When an O atom (bonded to 1 In, 1 Ga and 1 Zn; 3.66 Å from the defect) at interstitial H (charge -1; as a hydroxyl; nearest metals Ga at 2.4 Å, Zn at 2.6 Å, In at 2.8 Å, Zn at 3.3 Å and Zn at 3.4 Å) in low-density amorphous InGaZnO4 (4.75 g/cm³) is calculated with LAK on r²SCAN geometries (remark: such values missed their lab check; a learned potential made the glass; metals trap two of the electrons, and in HSE06 such forms are almost never as stable as charge +1; includes a lasting rearrangement of the glass), the nuclear quadrupole coupling constant C_Q of ¹⁷O is 4.41 MHz.